DFT results

- TbRhAs (terbium rhodium arsenide) (space group Pnma, no. 62), (210)-oriented surface: r2SCAN vacuum work function 3.87 eV
- TmCu2Si2 (thulium copper silicide) (space group I4/mmm, no. 139), (114)-oriented surface: r2SCAN vacuum work function 4.15 eV
- intermetallic VFe4 (space group Fmmm, no. 69), (100)-oriented surface: r2SCAN vacuum work function 3.79 eV
- ordered Li2Mg0.5Hg0.5 (space group P-3m1, no. 164), (11-20)-oriented surface: r2SCAN vacuum work function 3.45 eV
- zinc blende GaBi, (100)-oriented surface: r2SCAN vacuum work function 4.28 eV
- Zr2NbSi2 (space group P4/mbm), (310) surface: r2SCAN vacuum work function 4.03 eV
- intermetallic La2Rh3Al5 (space group Ibam, no. 72), (101)-oriented surface: r2SCAN vacuum work function 3.62 eV
- LaBiSe (lanthanum bismuth selenide) (space group P4/nmm, no. 129), (110)-oriented surface: r2SCAN vacuum work function 3.54 eV
- ordered W0.5Mo0.5 (space group Cmmm, no. 65), (131)-oriented surface: r2SCAN vacuum work function 4.21 eV
- intermetallic NiAgSn2 (space group P-3m1, no. 164), (10-10)-oriented surface, nonmagnetic calculation: r2SCAN+rVV10 vacuum work function 4.44 eV
- η-Mo4Co2C, (100)-oriented surface: r2SCAN vacuum work function 3.83 eV
- intermetallic V7Ga (space group I4/mmm, no. 139), (114)-oriented surface: r2SCAN vacuum work function 4.67 eV